With LDA, we obtain for Ag1 Cs1 Mg1 S2 (No. 67) a calculated largest Eg near the Fermi energy of 2.240 eV and a calculated ε(lowest unoccupied) − ε(highest occupied) of 2.240 eV.

Calculations on In2AlP3 (C222) with LDA yield a calculated largest Eg near the Fermi energy of 1.124 eV and a calculated ε(lowest unoccupied) − ε(highest occupied) of 1.124 eV.

With TASK, we obtain for Se3S5 (P1) (remark: doubtful) a hole conductivity effective mass (directional harmonic mean) of 0.356 m_0.

With PET-OMat-S (machine-learned potential), we obtain for Pb5 Sn1 Te6 (No. 12) a bulk elastic modulus of 37 GPa.

Calculations on P incorporated on the O sublattice (PO) in Ag1 C1 N1 O1 (No. 11) (substituted fraction x = 1/8) with r2SCAN+D4 yield a substitution energy of 1.52 eV.

Calculations on As incorporated on the S sublattice (AsS) in Cu1 Ga1 Mg2 S4 (No. 121) (substituted fraction x = 1/16) with r2SCAN yield a net magnetic moment of the simulation cell (spin only) of 1 Bohr magnetons and a highest spin magnetic moment among all atomic sites of 0.238 Bohr magnetons.

Calculations on Sc8 Se9 Te3 (No. 5) with r2SCAN (remark: doubtful) yield an average electron effective mass of 0.47 m_0.

Calculations on the (001) surface plane of N3 Y2 Zr2 (No. 12) (11.1 Å slab) with r2SCAN yield a γ_surf of 1.80 J/m².